{"compound": "orthorhombic erbium gallium telluride Er4GaTe3", "space_group": "Cmmm", "method": "r2SCAN, for the best-conducting or the mean polarisation", "remark": "above a zero of ε1 at 0.80 eV that is too damped to count", "energy of the lowest plasmon for the best-conducting or the mean polarisation [eV]": 15.96}
{"compound": "tetragonal Ta-W compound Ta4W", "space_group": "I4/m", "system": "wavelength: 1064, thickness: 10", "method": "PBEsol, for the best-conducting or the mean polarisation", "remark": "above a zero of ε1 at 1.92 eV that is too damped to count", "energy of the lowest plasmon for the best-conducting or the mean polarisation [eV]": 22.42}
{"compound": "orthorhombic Sc-Co-Al compound Sc12Co5Al", "space_group": "Immm", "system": "wavelength: 633, thickness: 10", "method": "PBEsol, for the best-conducting or the mean polarisation", "remark": "above a zero of ε1 at 0.59 eV that is too damped to count", "energy of the lowest plasmon for the best-conducting or the mean polarisation [eV]": 12.92}
{"compound": "tetragonal vanadium phosphide V3P", "space_group": "P42/n", "method": "r2SCAN, for the best-conducting or the mean polarisation", "remark": "above a zero of ε1 at 0.81 eV that is too damped to count", "energy of the lowest plasmon for the best-conducting or the mean polarisation [eV]": 21.76}